Simulation summary

stannite Cu$_2$ZnSiTe$_4$ (I$\bar{4}$2m, no. 121), uniaxially strained by +1.5% along [110] by B3LYP → computed bandgap 1.2 eV; vs measured: unstrained Cu2ZnSiTe4 (tetragonal, I-42m): band gap = 1.47 eV
orthorhombic NbVRh$_2$Pt$_2$Zn$_2$ (C222, no. 21) by AM05 → computed bandgap 0.0 eV
D022 vanadium trialuminide, +0.5% equibiaxial strain in (110) by WC → computed bandgap 0.0 eV
Sn3GeSi6 (R3m), +3.38% shear strain between [0001] and [11-20] by HSEsol → computed bandgap 0.3 eV
monoclinic TaMnCrS$_6$ (Cm, no. 8) by optB86b-vdW → computed bandgap 0.0 eV
tetragonal Zr$_4$LiAg (P4/mmm, no. 123) by WC → computed bandgap 0.0 eV
orthorhombic YAl$_2$N$_3$ (Cmc2$_1$, no. 36), cell parameters taken from InAl$_2$N$_3$ by HISS → computed bandgap 4.4 eV
tetragonal Rb$_3$AuI$_2$ (I4/mmm, no. 139) by HISS+SOC → computed bandgap 3.5 eV
TaWSe3S (Pm), -0.75% biaxial strain in the (001) plane by HISS+SOC → computed bandgap 0.0 eV
Cu3Au-type PtNi$_3$, +1% equibiaxial strain in (001) by PBEsol+DMFT → computed bandgap 0.0 eV
tetragonal WCo$_2$Ni (P4/mmm, no. 123) by r2SCAN-L → computed bandgap 0.0 eV
tetragonal Ti$_5$Ni$_3$ (P4/mmm, no. 123) by HSE → computed bandgap 0.0 eV
c-boron monophosphide, +2% [110] uniaxial strain, lateral dimensions fixed by r²SCAN → computed bandgap 1.3 eV; vs measured: unstrained BP (zinc blende, F-43m): band gap = 2.0 eV
SnGeO2 (P4/nmm) by OFR2 → computed bandgap 0.7 eV
YGa3N4 (Pmm2) by r²SCAN → computed bandgap 1.8 eV
Ba2CaSbBr2Cl (P4/mmm), on the lattice of Sr2CaSbBr2Cl by optB88-vdW → computed bandgap 0.4 eV